Relaxed structures from a DFT study of a regular O atom near the interface of Si4O5N2 on Si(001)

They can include metastable forms and reference structures, such as a clean host or a free molecule. Learned potentials proposed many of the starting structures, and made any amorphous part.

A reaction's end (H7N22O54Si154, charge +1), relaxed in r2SCAN:
237
Lattice="11.5491 0 0 0 11.5491 0 -0.5436 -0.5228 28.8671" pbc="T T T"
O 10.909 7.261 0.154
O 0.401 11.338 0.277
O 3.306 11.321 0.306
Si 9.314 3.54 0.358
Si 10.31 11.376 0.471
Si 2.231 3.552 0.633
O 5.157 6.026 0.594
Si 4.575 7.536 0.647
Si 4.949 11.242 0.6
Si 5.245 3.3 0.8
Si 9.472 7.493 0.969
Si 2.276 7.599 1.002
Si 1.851 11.345 1.102
H 9.113 4.604 1.518
Si 9.561 1.698 1.836
O 5.559 8.076 1.831
Si 5.486 5.247 2.035
Si 1.82 5.53 1.997
Si 9.553 9.593 1.964
Si 5.486 1.462 2.103
Si 1.852 1.827 2.207
Si 5.529 9.668 2.277
Si 1.825 9.427 2.373
Si 9.39 5.816 2.514
Si 7.56 1.736 3.263
Si 11.381 1.875 3.404
Si 7.606 9.674 3.388
Si -0.058 5.575 3.484
Si 3.659 5.563 3.509
Si 7.326 5.657 3.512
Si 11.348 9.467 3.51
Si 3.706 1.731 3.615
Si 3.692 9.573 3.737
Si 7.584 -0.05 4.824
Si 7.5 3.658 4.756
Si 11.367 7.535 4.845
Si 7.482 7.671 4.762
Si 11.364 11.46 4.781
Si 3.701 3.686 4.912
Si 11.38 3.7 4.88
Si 3.701 7.523 4.876
Si 3.646 -0.09 5.044
Si 5.654 -0.108 6.226
Si 9.481 -0.09 6.195
Si 1.756 3.686 6.247
Si 5.637 3.678 6.227
Si 9.416 3.711 6.181
Si 1.751 7.55 6.208
Si 5.62 7.582 6.22
Si 9.41 7.551 6.161
Si 1.674 -0.099 6.251
Si 1.712 9.496 7.545
Si 9.448 9.5 7.525
Si 1.726 1.787 7.622
Si 5.625 1.775 7.604
Si 9.456 1.801 7.583
Si 1.746 5.635 7.586
Si 5.648 5.636 7.563
Si 9.42 5.642 7.555
Si 5.61 9.508 7.574
Si 3.68 1.762 8.932
Si 3.697 5.642 8.925
Si 11.357 5.642 8.936
Si 3.644 9.516 8.889
Si 7.538 9.505 8.921
Si 11.361 9.501 8.915
Si 7.536 1.769 8.953
Si 11.367 1.79 8.969
Si 7.532 5.64 8.96
Si 3.657 -0.152 10.301
Si -0.173 -0.148 10.324
Si 7.524 -0.147 10.332
Si -0.174 3.706 10.304
Si 3.684 3.687 10.27
Si 7.522 3.692 10.285
Si -0.172 7.599 10.279
Si 3.66 7.608 10.261
Si 7.532 7.595 10.287
Si 1.771 3.668 11.645
Si 5.597 3.695 11.638
Si 9.437 3.654 11.626
Si 9.463 7.617 11.635
Si 5.583 7.671 11.616
Si 1.763 -0.158 11.7
Si 5.565 -0.149 11.673
Si 9.456 -0.144 11.692
Si 1.748 7.57 11.662
Si 9.48 5.625 12.848
Si 5.536 5.706 12.854
Si 5.562 1.769 13.027
Si 1.755 5.597 12.969
Si 1.746 1.767 13.071
Si 9.443 1.771 13.065
Si 1.804 9.472 13.087
Si 5.615 9.533 13.119
Si 9.449 9.504 13.082
Si 7.514 5.785 14.048
Si -0.214 5.446 14.255
Si 3.693 5.682 14.316
Si -0.184 1.717 14.45
Si 7.479 1.733 14.389
Si 3.674 1.821 14.447
Si -0.152 9.428 14.404
Si 3.712 9.468 14.535
Si 7.555 9.634 14.521
Si 7.325 3.867 15.29
Si -0.126 7.372 15.531
Si 7.525 7.558 15.596
Si -0.184 -0.231 15.816
Si 3.735 -0.094 15.826
Si -0.265 3.621 15.842
Si 3.611 3.816 15.755
Si 3.73 7.482 15.881
Si 7.621 -0.007 16.063
Si 9.065 3.864 16.751
Si 5.622 4.451 16.809
Si 9.484 7.092 16.775
Si 1.68 6.887 16.936
Si 1.746 0.177 17.034
H 1.729 1.676 17.048
Si 5.775 6.804 16.952
Si 1.701 4.379 17.072
Si 5.581 -0.04 17.32
N 9.284 5.435 17.407
Si 9.678 -0.036 17.481
O 8.304 2.765 17.783
O 1.361 7.852 18.235
O 5.365 10.111 18.218
N 5.652 1.346 18.437
O 6.042 3.957 18.354
N 9.77 7.637 18.415
O 10.242 1.123 18.532
O 6.274 6.977 18.511
O 9.465 10.239 18.466
Si 6.903 2.602 18.614
O 1.981 3.711 18.554
Si 9.7 6.008 18.942
Si 1.844 -0.055 19.37
Si 9.38 8.937 19.422
O 11.133 5.44 19.451
N 3.56 -0.105 19.622
O 3.411 8.666 19.567
Si 4.426 9.937 19.559
Si 1.803 8.375 19.694
Si 4.541 1.319 19.798
Si 7.132 7.056 19.886
Si 10.867 1.325 20.036
N 1.045 1.486 19.958
Si 1.923 3.037 20.033
N 7.794 8.659 20.018
O 7.409 2.315 20.117
N 8.482 5.917 20.117
N 1.183 9.991 20.067
N 3.484 2.524 20.576
O 1.353 7.099 20.682
O 7.557 -0.309 20.814
Si 0.445 5.697 20.808
O 10.362 9.024 20.766
O 5.407 9.699 20.823
O 10.595 -0.004 20.908
O 10.149 2.505 20.896
H 6.145 6.823 20.94
O 1.325 4.293 20.976
Si 7.012 9.738 21.073
Si 7.048 1.178 21.241
Si -0.116 10.194 21.18
N 5.368 1.156 21.353
Si 9.012 5.633 21.719
N 10.746 5.86 22.02
H 2.898 0.52 22.091
Si 3.877 1.61 22.075
O 8.62 4.15 22.229
Si 9.252 2.667 22.26
O 8 1.643 22.463
O 8.106 6.679 22.563
O 7.319 9.261 22.609
O 0.507 10.373 22.68
Si 7.231 7.803 23.309
O 5.643 7.413 23.356
O 10.176 2.445 23.564
O 3.939 2.044 23.651
H 1.305 4.765 23.695
Si 10.961 6.148 23.703
O 10.793 7.731 24.067
Si 0.986 10.887 24.163
H 7.072 4.378 24.298
N 0.864 5.45 24.294
O 3.221 8.081 24.322
O 2.494 -0.075 24.36
O 9.662 5.513 24.463
O 0.041 0.549 24.658
Si 4.701 7.5 24.666
Si 3.568 1.022 24.901
Si 10.462 1.66 24.938
N 7.835 7.724 24.918
N 7.112 4.931 25.143
N 0.869 9.476 25.125
Si 8.388 6.063 25.299
Si 10.9 8.742 25.334
O 4.894 0.228 25.392
O 4.596 6.013 25.354
O 9.783 9.902 25.426
Si 2.191 8.496 25.527
O 9.176 0.912 25.587
N 5.372 8.596 25.811
Si 1.358 5.546 25.94
O 10.936 2.771 26.008
Si 7.054 8.8 26.025
N 7.264 10.519 26.01
O 3.028 1.923 26.137
Si 5.731 5.126 26.129
O 1.81 7.072 26.209
Si 8.884 11 26.221
O 2.478 4.458 26.373
Si 5.909 -0.128 26.617
O 2.953 9.367 26.645
N 5.093 3.647 26.741
O 10.866 7.906 26.718
N 8.868 6.118 26.936
Si 3.4 3.273 26.988
N 0.017 5.253 26.996
Si 4.445 9.077 27.157
O 6.457 1.251 27.266
Si -0.352 3.618 27.339
O 6.291 5.982 27.41
Si 10.457 6.495 27.409
O 7.442 8.345 27.547
Si 6.07 2.718 27.845
O 9.212 11.015 27.822
Si 7.618 6.758 27.923
N 5.095 10.51 27.865
O 0.781 2.823 28.158
O 4.377 7.864 28.204
O 7.516 3.34 28.274
O 9.993 3.63 28.422
H 1.206 7.315 28.515
N 3.23 2.998 28.718

A reaction's end (H7N22O54Si154, charge +1), relaxed in r2SCAN:
237
Lattice="11.5491 0 0 0 11.5491 0 -0.5436 -0.5228 28.8671" pbc="T T T"
H 10.748 5.387 0.061
O 10.88 7.018 0.146
O 0.405 11.336 0.268
O 3.308 11.312 0.31
Si 10.313 11.392 0.462
O 5.147 6.011 0.587
Si 4.565 7.521 0.639
Si 4.95 11.238 0.614
Si 2.226 3.538 0.652
Si 9.24 3.81 0.694
Si 5.237 3.291 0.814
Si 9.429 7.397 0.997
Si 2.268 7.572 1.016
Si 1.851 11.334 1.103
Si 9.589 1.739 1.827
O 5.548 8.061 1.819
Si 9.578 9.548 1.929
Si 5.456 5.236 2.044
Si 1.79 5.508 2.023
Si 5.497 1.452 2.112
Si 1.85 1.808 2.221
Si 9.304 5.519 2.316
Si 5.536 9.651 2.276
Si 1.826 9.414 2.374
Si 7.581 1.717 3.262
Si 11.378 1.85 3.421
Si 11.394 5.545 3.436
Si 7.625 9.634 3.367
Si 3.637 5.55 3.515
Si 7.324 5.61 3.48
Si 11.347 9.442 3.507
Si 3.711 1.718 3.619
Si 3.696 9.558 3.735
Si 7.487 7.623 4.73
Si 7.596 -0.083 4.806
Si 7.486 3.634 4.755
Si 11.35 7.492 4.815
Si 11.366 11.434 4.783
Si 3.696 3.672 4.917
Si 11.373 3.693 4.87
Si 3.694 7.509 4.876
Si 3.649 11.442 5.043
Si 9.405 7.529 6.146
Si 9.481 -0.111 6.193
Si 1.745 3.677 6.241
Si 5.633 3.661 6.23
Si 9.41 3.694 6.174
Si 1.732 7.529 6.189
Si 5.628 7.559 6.2
Si 1.675 11.43 6.25
Si 5.664 11.419 6.214
Si 9.418 5.626 7.548
Si 1.708 9.472 7.536
Si 9.445 9.477 7.516
Si 1.722 1.774 7.614
Si 5.625 1.754 7.599
Si 9.453 1.786 7.577
Si 1.744 5.624 7.581
Si 5.647 5.623 7.559
Si 5.614 9.485 7.56
Si 3.677 1.748 8.925
Si 3.697 5.633 8.921
Si 11.355 5.631 8.931
Si 3.645 9.499 8.877
Si 7.537 9.491 8.915
Si 11.358 9.487 8.908
Si 7.535 1.757 8.95
Si 11.364 1.777 8.963
Si 7.532 5.629 8.956
Si -0.174 -0.16 10.318
Si 3.656 -0.167 10.291
Si 7.524 -0.159 10.327
Si -0.174 3.696 10.298
Si 3.686 3.676 10.263
Si 7.522 3.682 10.282
Si -0.172 7.588 10.276
Si 3.661 7.598 10.258
Si 7.532 7.584 10.286
Si 9.439 3.648 11.623
Si 1.772 3.662 11.639
Si 5.597 3.689 11.635
Si 9.465 7.611 11.633
Si 5.583 7.665 11.614
Si 1.763 -0.166 11.695
Si 5.564 -0.156 11.668
Si 9.457 -0.151 11.689
Si 1.749 7.565 11.659
Si 9.483 5.619 12.847
Si 5.536 5.701 12.853
Si 5.563 1.763 13.024
Si 1.758 5.592 12.966
Si 1.748 1.761 13.066
Si 9.446 1.766 13.062
Si 1.805 9.468 13.086
Si 5.616 9.529 13.117
Si 9.451 9.499 13.08
Si 7.516 5.782 14.046
Si -0.211 5.446 14.254
Si 3.694 5.681 14.316
Si -0.181 1.717 14.448
Si 7.482 1.733 14.387
Si 3.674 1.82 14.446
Si -0.15 9.429 14.405
Si 3.714 9.468 14.535
Si 7.557 9.633 14.519
Si 7.329 3.867 15.291
Si -0.122 7.373 15.531
Si 7.528 7.558 15.593
Si -0.18 -0.228 15.817
Si 3.737 -0.092 15.827
Si -0.26 3.622 15.842
Si 3.613 3.817 15.757
Si 3.731 7.483 15.881
Si 7.626 -0.005 16.063
Si 9.071 3.87 16.751
Si 5.626 4.453 16.809
Si 9.488 7.097 16.775
Si 1.682 6.894 16.942
Si 1.749 0.178 17.039
Si 5.778 6.806 16.95
H 1.733 1.677 17.057
Si 1.704 4.385 17.074
Si 5.586 -0.032 17.318
N 9.29 5.441 17.412
Si 9.685 -0.026 17.482
O 8.31 2.772 17.786
O 1.363 7.863 18.242
O 5.367 10.12 18.218
N 5.66 1.352 18.44
O 6.047 3.963 18.357
N 9.776 7.647 18.417
O 10.248 1.138 18.534
O 6.278 6.985 18.51
O 9.479 10.251 18.473
Si 6.91 2.61 18.615
O 1.982 3.721 18.561
Si 9.706 6.018 18.944
Si 1.848 -0.045 19.377
Si 9.388 8.948 19.425
O 11.136 5.45 19.459
N 3.565 -0.092 19.627
O 3.413 8.679 19.57
Si 4.428 9.949 19.558
Si 1.805 8.388 19.7
Si 4.548 1.33 19.799
Si 7.137 7.07 19.882
Si 10.872 1.339 20.037
N 1.05 1.497 19.965
Si 1.929 3.047 20.038
N 7.8 8.672 20.015
O 7.419 2.327 20.119
N 8.488 5.932 20.121
N 1.188 10.003 20.09
N 3.49 2.534 20.58
O 1.359 7.111 20.69
O 7.565 -0.296 20.816
Si 0.452 5.71 20.812
O 10.365 9.038 20.776
O 5.411 9.712 20.821
O 10.591 0.011 20.907
O 10.165 2.519 20.91
H 6.152 6.84 20.94
O 1.331 4.305 20.985
Si 7.015 9.752 21.067
Si 7.059 1.192 21.242
Si -0.118 10.214 21.193
N 5.378 1.17 21.355
Si 9.016 5.65 21.721
N 10.753 5.88 22.027
H 2.913 0.529 22.1
Si 3.888 1.622 22.077
O 8.628 4.165 22.229
Si 9.261 2.684 22.267
O 8.015 1.655 22.465
O 8.105 6.689 22.57
O 7.313 9.274 22.605
O 0.482 10.422 22.705
Si 7.219 7.817 23.3
O 5.632 7.421 23.353
O 10.178 2.477 23.587
O 3.951 2.061 23.652
H 1.346 4.781 23.665
Si 10.971 6.137 23.712
O 10.822 7.706 24.142
Si 0.974 10.929 24.187
H 7.074 4.37 24.299
N 0.876 5.424 24.289
O 3.215 8.088 24.321
O 2.486 -0.04 24.372
O 9.66 5.507 24.454
O 0.04 0.597 24.719
Si 4.695 7.502 24.667
Si 3.573 1.049 24.907
N 7.823 7.741 24.907
Si 10.411 1.667 24.956
N 7.111 4.941 25.134
N 0.867 9.508 25.138
Si 8.38 6.081 25.269
O 4.893 0.26 25.418
O 4.593 6.012 25.353
Si 10.909 8.764 25.368
O 9.771 9.901 25.424
O 9.118 0.891 25.53
Si 2.192 8.52 25.524
N 5.363 8.596 25.813
Si 1.387 5.554 25.925
Si 7.04 8.812 26.021
N 7.246 10.528 26.015
O 3.027 1.963 26.13
O 10.758 2.763 26.111
Si 5.738 5.133 26.132
O 1.792 7.091 26.193
Si 8.865 10.999 26.216
O 2.493 4.479 26.41
Si 5.911 -0.101 26.642
O 2.954 9.383 26.645
N 5.127 3.658 26.776
O 10.876 7.972 26.795
N 8.873 6.155 26.9
Si 3.431 3.285 27.006
N 0.016 5.268 26.957
Si 4.443 9.085 27.164
O 6.478 1.271 27.295
Si -0.346 3.651 27.344
O 6.301 6.003 27.398
Si 10.456 6.524 27.364
O 7.446 8.365 27.542
O 9.226 11.032 27.805
Si 6.127 2.743 27.902
Si 7.624 6.781 27.915
N 5.096 10.516 27.874
O 0.717 2.818 28.193
O 4.358 7.862 28.199
O 7.578 3.355 28.368
H 1.167 7.285 28.539
O 10.041 3.915 28.598
N 3.218 2.979 28.718

A reaction's end (H7N22O54Si154, charge +1), relaxed in r2SCAN:
237
Lattice="11.5491 0 0 0 11.5491 0 -0.5436 -0.5228 28.8671" pbc="T T T"
O 10.899 7.281 0.149
O 0.414 11.29 0.291
O 3.319 11.302 0.327
Si 9.239 4.183 0.374
Si 10.329 11.303 0.498
O 5.145 6.025 0.565
Si 4.578 7.543 0.625
Si 4.963 11.245 0.621
Si 2.175 3.569 0.66
Si 5.162 3.28 0.797
H 9.44 2.673 0.995
Si 9.454 7.449 0.978
Si 2.28 7.586 1
Si 1.864 11.319 1.12
O 5.562 8.061 1.819
Si 5.452 5.23 2.007
Si 1.815 5.529 2.022
Si 9.562 9.534 1.993
Si 5.475 1.457 2.117
Si 9.584 1.471 2.054
Si 1.85 1.806 2.216
Si 9.39 5.546 2.253
Si 5.544 9.649 2.279
Si 1.838 9.402 2.388
Si 7.528 1.683 3.325
Si 11.436 5.533 3.427
Si 7.367 5.572 3.4
Si 7.611 9.627 3.402
Si 11.427 1.817 3.49
Si 3.66 5.556 3.51
Si 11.364 9.423 3.527
Si 3.7 1.712 3.632
Si 3.708 9.548 3.744
Si 7.504 7.579 4.706
Si 7.5 3.639 4.753
Si 11.359 7.47 4.825
Si 11.378 11.392 4.83
Si 3.702 3.676 4.913
Si 11.382 3.694 4.886
Si 3.708 7.5 4.883
Si 7.571 11.436 4.859
Si 3.648 11.431 5.052
Si 9.409 7.51 6.144
Si 1.758 3.673 6.25
Si 5.639 3.656 6.226
Si 9.415 3.686 6.182
Si 1.745 7.511 6.195
Si 5.647 7.532 6.193
Si 5.646 11.401 6.249
Si 9.477 11.422 6.215
Si 1.69 11.41 6.28
Si 9.444 9.455 7.524
Si 1.728 1.768 7.622
Si 5.627 1.752 7.606
Si 9.456 1.777 7.586
Si 1.751 5.614 7.593
Si 5.652 5.609 7.565
Si 9.421 5.615 7.556
Si 1.715 9.448 7.551
Si 5.618 9.454 7.568
Si 3.681 1.741 8.932
Si 3.702 5.619 8.93
Si 11.358 5.619 8.937
Si 3.651 9.473 8.887
Si 7.539 9.473 8.923
Si 11.36 9.469 8.914
Si 7.536 1.747 8.955
Si 11.368 1.768 8.969
Si 7.535 5.616 8.962
Si -0.174 -0.174 10.319
Si 3.66 -0.182 10.29
Si 7.525 -0.173 10.329
Si -0.174 3.684 10.304
Si 3.687 3.665 10.272
Si 7.523 3.669 10.287
Si -0.172 7.574 10.284
Si 3.663 7.58 10.271
Si 7.532 7.569 10.293
Si 1.772 3.65 11.644
Si 9.438 3.635 11.626
Si 5.599 3.676 11.639
Si 9.464 7.598 11.639
Si 5.585 7.651 11.622
Si 1.764 -0.18 11.693
Si 5.565 -0.17 11.669
Si 9.457 -0.164 11.69
Si 1.748 7.549 11.666
Si 9.48 5.605 12.849
Si 5.536 5.686 12.857
Si 5.563 1.75 13.024
Si 1.754 5.578 12.971
Si 1.746 1.747 13.065
Si 9.443 1.753 13.062
Si 1.803 9.455 13.087
Si 5.615 9.517 13.12
Si 9.448 9.488 13.083
Si 7.515 5.769 14.049
Si -0.216 5.431 14.255
Si 3.692 5.667 14.315
Si -0.185 1.704 14.446
Si 7.479 1.719 14.387
Si 3.673 1.807 14.442
Si -0.153 9.416 14.405
Si 3.712 9.456 14.534
Si 7.555 9.623 14.522
Si 7.324 3.853 15.29
Si -0.128 7.359 15.529
Si 7.525 7.546 15.594
Si -0.185 -0.24 15.815
Si 3.735 -0.103 15.823
Si -0.268 3.608 15.842
Si 3.607 3.803 15.753
Si 3.729 7.47 15.875
Si 7.62 -0.016 16.065
Si 9.062 3.854 16.754
Si 5.618 4.444 16.802
Si 9.482 7.08 16.775
Si 5.772 6.797 16.949
Si 1.68 6.876 16.93
Si 1.746 0.179 17.028
H 1.729 1.677 17.033
Si 1.697 4.371 17.069
Si 5.579 -0.042 17.32
N 9.279 5.425 17.412
Si 9.68 -0.039 17.481
O 8.299 2.757 17.786
O 1.366 7.843 18.228
O 5.358 10.111 18.217
O 6.037 3.957 18.35
N 5.648 1.345 18.437
N 9.767 7.631 18.413
O 10.238 1.117 18.537
O 6.267 6.978 18.508
O 9.473 10.233 18.462
Si 6.896 2.603 18.614
O 1.972 3.715 18.556
Si 9.69 6.005 18.947
Si 1.838 -0.051 19.362
Si 9.381 8.934 19.419
O 11.119 5.436 19.461
N 3.553 -0.102 19.622
O 3.409 8.666 19.569
Si 4.42 9.94 19.559
Si 1.8 8.375 19.685
Si 4.533 1.322 19.797
Si 7.123 7.067 19.884
Si 10.861 1.323 20.041
N 1.038 1.489 19.957
Si 1.913 3.042 20.034
N 7.791 8.668 20.009
N 1.175 9.991 20.044
O 7.394 2.334 20.121
N 8.47 5.927 20.122
N 3.478 2.531 20.572
O 1.345 7.104 20.679
O 7.552 -0.29 20.793
Si 0.435 5.704 20.814
O 10.363 9.022 20.763
O 5.407 9.708 20.82
O 10.599 -0.005 20.92
O 10.136 2.504 20.895
H 6.135 6.842 20.939
O 1.313 4.297 20.98
Si 7.013 9.755 21.059
Si 7.039 1.191 21.238
Si -0.109 10.191 21.172
N 5.359 1.159 21.352
Si 8.999 5.652 21.725
N 10.733 5.886 22.025
H 2.886 0.54 22.095
Si 3.871 1.624 22.073
O 8.612 4.165 22.229
Si 9.238 2.679 22.258
O 7.988 1.654 22.463
O 8.093 6.7 22.57
O 7.329 9.294 22.597
O 0.55 10.355 22.658
Si 7.23 7.842 23.306
O 5.64 7.463 23.357
O 3.941 2.067 23.646
O 10.158 2.468 23.562
H 1.27 4.794 23.703
Si 10.946 6.195 23.705
O 10.776 7.778 24.073
Si 1.016 10.897 24.136
H 7.06 4.413 24.323
N 0.859 5.513 24.287
O 3.223 8.141 24.326
O 2.523 -0.065 24.364
O 9.647 5.558 24.469
O 0.056 0.561 24.58
Si 4.702 7.559 24.669
Si 3.574 1.057 24.904
Si 10.517 1.689 24.921
N 7.832 7.783 24.915
N 0.874 9.511 25.126
N 7.092 4.984 25.157
Si 8.372 6.117 25.3
Si 10.902 8.788 25.34
O 4.914 0.311 25.431
O 4.577 6.074 25.356
Si 2.198 8.541 25.538
O 9.79 9.953 25.453
O 9.259 0.972 25.661
N 5.381 8.662 25.808
O -0.437 2.805 25.922
Si 1.347 5.596 25.935
Si 7.062 8.877 26.02
N 7.284 10.602 26.026
O 3.002 1.964 26.122
Si 5.707 5.187 26.14
O 1.82 7.113 26.216
Si 8.912 11.058 26.261
O 2.441 4.489 26.379
Si 5.939 -0.04 26.652
O 10.874 7.954 26.726
O 2.961 9.417 26.652
N 5.054 3.712 26.76
N 8.851 6.19 26.935
Si 3.367 3.306 26.985
N -0.001 5.299 26.976
Si 4.457 9.137 27.16
O 6.504 1.349 27.294
Si -0.374 3.656 27.277
O 6.269 6.08 27.392
Si 10.447 6.543 27.402
O 7.449 8.427 27.546
Si 6.019 2.792 27.881
Si 7.601 6.839 27.92
N 5.112 10.57 27.879
O 9.21 11.033 27.872
O 9.801 3.627 28.115
O 4.379 7.923 28.212
O 0.63 2.876 28.26
O 7.326 3.596 28.424
H 1.191 7.31 28.523
N 3.151 2.99 28.704

A reaction's end (H7N22O54Si154, charge +1), relaxed in HSE06:
237
Lattice="11.5491 0 0 0 11.5491 0 -0.5436 -0.5228 28.8671" pbc="T T T"
O 10.901 7.216 0.153
Si 9.299 3.532 0.292
O 3.308 11.333 0.337
O 0.407 11.369 0.314
Si 10.322 11.414 0.513
O 5.123 6.031 0.601
Si 4.948 11.246 0.62
Si 2.157 3.593 0.695
Si 4.573 7.551 0.665
Si 5.107 3.275 0.811
Si 9.479 7.525 0.97
Si 2.276 7.617 1.032
Si 1.857 11.369 1.133
H 9.613 4.774 1.26
Si 9.577 1.744 1.854
O 5.551 8.068 1.861
Si 5.433 5.227 2.026
Si 9.579 9.617 1.98
Si 5.466 1.461 2.128
Si 1.821 5.564 2.057
Si 1.86 1.843 2.252
Si 5.537 9.664 2.289
Si 1.831 9.446 2.397
Si 9.419 5.809 2.478
Si 7.561 1.737 3.262
Si 11.385 1.891 3.432
Si 7.336 5.587 3.445
Si 7.622 9.662 3.386
Si -0.057 5.609 3.525
Si 3.661 5.579 3.544
Si 11.359 9.481 3.535
Si 3.708 1.731 3.656
Si 3.703 9.582 3.753
Si 7.511 7.627 4.715
Si 7.59 -0.058 4.819
Si 11.368 -0.077 4.799
Si 7.505 3.642 4.761
Si 3.709 3.695 4.935
Si 11.386 3.717 4.899
Si 3.715 7.536 4.895
Si 11.384 7.555 4.877
Si 3.651 -0.093 5.072
Si 5.67 -0.112 6.231
Si 9.48 -0.089 6.2
Si 5.649 3.678 6.238
Si 9.419 3.712 6.188
Si 9.414 7.547 6.16
Si 1.768 7.561 6.228
Si 5.654 7.567 6.203
Si 1.675 -0.096 6.268
Si 1.762 3.694 6.263
Si 9.448 9.498 7.523
Si 1.733 1.792 7.632
Si 5.637 1.772 7.609
Si 9.46 1.801 7.587
Si 1.756 5.642 7.598
Si 5.661 5.636 7.566
Si 9.426 5.643 7.559
Si 1.722 9.501 7.56
Si 5.634 9.496 7.564
Si 3.69 1.76 8.934
Si 3.71 5.644 8.929
Si 11.363 5.643 8.939
Si 3.665 9.513 8.884
Si 7.548 9.504 8.925
Si 11.363 9.498 8.914
Si 7.544 1.768 8.958
Si 11.371 1.789 8.971
Si 7.541 5.642 8.965
Si -0.168 -0.151 10.322
Si 3.672 -0.157 10.297
Si 7.533 -0.149 10.334
Si -0.168 3.706 10.302
Si 3.695 3.686 10.268
Si 7.53 3.691 10.284
Si -0.168 7.599 10.28
Si 3.67 7.609 10.261
Si 7.54 7.595 10.29
Si 1.78 3.666 11.638
Si 5.607 3.69 11.633
Si 9.444 3.652 11.622
Si 9.471 7.617 11.636
Si 5.59 7.671 11.615
Si 1.771 -0.164 11.693
Si 5.575 -0.152 11.672
Si 9.464 -0.147 11.692
Si 1.755 7.57 11.658
Si 9.488 5.622 12.841
Si 5.543 5.701 12.842
Si 5.572 1.766 13.02
Si 1.762 5.595 12.961
Si 1.754 1.764 13.061
Si 9.45 1.77 13.059
Si 1.809 9.469 13.084
Si 5.623 9.53 13.117
Si 9.454 9.502 13.082
Si 7.52 5.779 14.034
Si -0.207 5.442 14.245
Si 3.703 5.674 14.301
Si -0.177 1.716 14.439
Si 7.487 1.727 14.382
Si 3.682 1.816 14.434
Si -0.146 9.424 14.403
Si 3.718 9.461 14.527
Si 7.561 9.631 14.52
Si 7.333 3.864 15.278
Si -0.121 7.364 15.525
Si 7.532 7.546 15.581
Si 3.617 3.811 15.739
Si -0.183 -0.228 15.806
Si 3.738 -0.096 15.811
Si -0.261 3.619 15.83
Si 3.743 7.468 15.86
Si 7.622 -0.008 16.06
Si 9.066 3.856 16.744
Si 5.628 4.446 16.789
Si 9.485 7.072 16.764
Si 5.785 6.796 16.939
Si 1.696 6.866 16.909
Si 1.75 0.199 17.009
H 1.734 1.699 16.998
Si 1.708 4.368 17.054
Si 5.575 -0.036 17.314
N 9.287 5.423 17.408
Si 9.679 -0.041 17.475
O 8.297 2.752 17.766
O 1.397 7.819 18.216
O 5.358 10.118 18.208
O 6.041 3.947 18.332
N 5.644 1.347 18.427
N 9.754 7.629 18.398
O 9.462 10.224 18.441
O 10.235 1.097 18.549
O 1.978 3.712 18.542
O 6.283 6.98 18.496
Si 6.898 2.595 18.599
Si 9.689 6.008 18.941
Si 1.845 -0.05 19.341
Si 9.38 8.933 19.405
O 11.116 5.448 19.459
Si 4.425 9.943 19.549
N 3.557 -0.102 19.607
O 3.422 8.665 19.563
Si 1.817 8.365 19.668
Si 4.534 1.323 19.787
N 1.044 1.486 19.938
Si 7.131 7.069 19.875
Si 10.872 1.302 20.045
Si 1.915 3.04 20.019
N 7.797 8.668 20.012
N 1.189 9.983 20.008
O 7.399 2.31 20.102
N 8.473 5.93 20.118
N 3.473 2.522 20.567
O 1.35 7.103 20.667
O 10.378 9.015 20.731
O 7.553 -0.304 20.828
Si 0.437 5.707 20.807
O 5.409 9.71 20.809
O 10.641 -0.023 20.933
O 10.144 2.469 20.909
H 6.135 6.846 20.927
O 1.313 4.298 20.961
Si 7.01 9.742 21.068
Si 7.036 1.185 21.232
Si -0.081 10.162 21.151
N 5.357 1.162 21.338
Si 9.002 5.643 21.718
N 10.734 5.882 22.02
H 2.89 0.513 22.079
Si 3.866 1.606 22.063
O 8.632 4.151 22.21
Si 9.241 2.663 22.261
O 7.975 1.66 22.458
O 8.078 6.671 22.568
O 7.3 9.254 22.601
O 0.597 10.268 22.633
Si 7.21 7.804 23.308
O 5.624 7.417 23.373
O 3.933 2.029 23.641
O 10.146 2.446 23.575
H 1.249 4.762 23.698
Si 10.931 6.167 23.705
O 10.763 7.744 24.083
Si 1.026 10.824 24.113
H 7.038 4.383 24.338
N 0.83 5.465 24.291
O 2.513 -0.097 24.364
O 3.214 8.071 24.357
O 0.024 0.47 24.497
O 9.628 5.532 24.461
Si 4.701 7.513 24.693
Si 3.573 1.018 24.899
Si 10.539 1.622 24.896
N 7.812 7.744 24.918
N 0.876 9.454 25.129
N 7.088 4.945 25.176
Si 8.361 6.084 25.303
O 4.911 0.261 25.415
O 4.592 6.038 25.397
Si 10.9 8.736 25.358
O 9.786 9.893 25.491
O 9.279 0.923 25.648
Si 2.183 8.466 25.561
N 5.371 8.632 25.821
O -0.313 2.681 25.899
Si 1.31 5.525 25.939
Si 7.054 8.838 26.027
N 7.281 10.563 26.038
O 3.03 1.924 26.13
Si 5.717 5.145 26.173
O 1.787 7.04 26.23
Si 8.913 11.021 26.266
O 2.422 4.432 26.366
Si 5.922 -0.085 26.646
O 10.881 7.878 26.728
O 2.942 9.333 26.683
N 5.056 3.678 26.791
N 8.844 6.147 26.937
Si 3.363 3.275 26.99
N -0.046 5.201 26.973
Si -0.402 3.543 27.249
Si 4.449 9.098 27.176
O 6.465 1.303 27.301
O 6.286 6.005 27.443
Si 10.438 6.473 27.406
O 7.437 8.374 27.546
Si 5.985 2.733 27.921
O 9.693 3.338 27.919
Si 7.611 6.794 27.931
N 5.088 10.542 27.878
O 9.209 11.03 27.87
O 4.404 7.901 28.245
O 0.55 2.878 28.357
H 1.188 7.301 28.548
O 7.316 3.408 28.582
N 3.111 2.999 28.707
